First-principles data

At the LAK on r²SCAN geometries level, a Ga atom (bonded to 3 O and 1 H; to 4 O without the defect; 1.72 Å from the defect) at an O vacancy holding one H (charge +1; as H on metal; the missing O was bonded to 1 In and 2 Ga; nearest metals Ga at 1.8 Å, Ga at 1.8 Å, In at 2.2 Å, Zn at 3.4 Å and In at 3.4 Å) in amorphous InGaZnO₄ with a low mass density of 5.53 g cm⁻³ (remark: such values missed their lab check; a learned potential made the glass) shows a quadrupole coupling C_Q of ⁷¹Ga of 24.8 MHz.